DFT results

compound	case	functional	remark	Cu Bader charge (ground state) [e]	Q_Bader of Cu (final state, incl. core-hole charge) [e]	max–min spread in initial-state Cu 2p3/2 chemical shifts among like atoms [eV]
bare Cu(100)	surface Cu atom (bonded to 8 Cu, and to Si of the adsorbate; level with the adsorbate-free surface's top heavy atom; one of 2 alike) beside reacted Si2Cl6 (split into Cl5Si2 (on Cu) and Cl (on Cu)), coverage 0.99 per nm²	r2SCAN on r2SCAN+rVV10 geometries	other products may be lower	-0.03	0.45	0.28